First-principles data

formula; case; method; remark; result
bare Mo(110); "reaction [C2H5O]* + Mo(PhEt)2 → [C2H5O]Mo(PhEt)* + PhEt (Mo(PhEt)2 = bis(ethylbenzene)molybdenum) at a full inhibitor layer of ethanol (bound by EtOH → C2H5O* + ½ H2; 5.9 per nm²), 1.54 nm² cell, gas at 10 Pa"; transition-state theory on r2SCAN+rVV10; "not checked against measurements; from a constrained structure, not a true saddle; with estimated vibrations"; "log10 of the first-order pre-exponential factor for reaction of the adsorbed species in s⁻¹ at 250 °C 12.5; lg(k/s⁻¹) for the reaction starting from the adsorbed state, 250 °C -25.0"
Li + Ne system (two neutral atoms in free space); lowest electronic state found, head-on collision, by centre-of-mass energy; scalar-relativistic PBE0; not checked against measurements; "minimum approach distance at an energy of 1 eV 1.456 angstrom; minimum approach distance at an energy of 3 eV 1.226 angstrom; minimum approach distance at an energy of 10 eV 0.989 angstrom; minimum approach distance at an energy of 30 eV 0.775 angstrom; minimum approach distance at an energy of 100 eV 0.524 angstrom; minimum approach distance at an energy of 300 eV 0.3117 angstrom"